DFT results

## tetragonal Co₂KN₂ in I4/mcm, no. 140
r²SCAN results
mean atomic volume: 16.9 Å³/atom

## orthorhombic Fe₅PbY₁₂ in Immm, no. 71
LDA results
mean atomic volume: 22.7 Å³/atom

## orthorhombic In₂SnTi in Pmma, no. 51
r²SCAN results
density: 7.32 g/cm³
energy above the convex hull of competing phases: 91 meV per atom
cohesive energy: 3.31 eV atom⁻¹
density of states at the Fermi level: 0.52 per eV per atom

## triclinic Fe₃I₄S in P1, no. 1
r2SCAN+U+rVV10 results
mean atomic volume: 34.4 Å³/atom

## rhombohedral CsHgO₃Te in R-3m, no. 166, (01-18)-oriented surface
r²SCAN results
surface energy σ: 0.20 J/m²

## trigonal AlB₂MnPd₄ in P-3m1, no. 164
r²SCAN results
density: 8.22 g/cm³
energy above the convex hull of competing phases: 342 meV per atom
cohesive energy: 4.64 eV atom⁻¹
density of states at the Fermi level: 0.30 per eV per atom

## triclinic Al₆Ga₃H₄MnO₂₄Rb₁₀ in P1, no. 1
r2SCAN+rVV10 results
magnetization M: 0.00 μ_B/atom

## MoMn3As3 in P-1
r2SCAN+rVV10 results
remark: the magnetic order is undecided
max. atomic moment: 3.93 μB
saturation magnetic polarisation Js: 0.00 T
absolute spin polarisation at the Fermi level: 0.00 %
E(lowest non-FM order) − E(FM): -37 meV per magnetic atom

## monoclinic magnesium metaborate in P2₁/c, no. 14, (110)-oriented surface
r²SCAN results
surface energy σ: 1.14 J/m²

## tetragonal Fe₄Si₂V in P4₂/mnm, no. 136
r²SCAN results
ΔHf: -0.12 eV atom⁻¹

## orthorhombic Mg₃MoN₄ in Pmmn, no. 59
r²SCAN results
ΔHf: -0.72 eV atom⁻¹

## tetragonal Hf₃O₈Si in I-42m, no. 121, (100)-oriented surface
r²SCAN results
surface energy σ: 1.53 J/m²

## tetragonal BaMgPb in P4/nmm, no. 129, (001)-oriented surface
r²SCAN results
surface energy σ: 0.29 J/m²

## LaMn2Ni3 in Cmmm
r²SCAN results
maximum spin polarization of the current over all directions: 28 %
maximal altermagnetic spin-splitting energy: 1.14 eV
mean altermagnetic spin-splitting energy ⟨ΔE⟩: 0.111 eV
E(lowest non-altermagnetic order) − E(lowest altermagnetic order): 0.0 meV per magnetic atom

## triclinic BF₆Rh in P-1, no. 2
r2SCAN+rVV10 results
mean atomic volume: 11.1 Å³/atom

## monoclinic AgCa₄O₅ in C2/m, no. 12
r²SCAN results
remark: the magnetic order is undecided
magnetization M: 0.10 μ_B/atom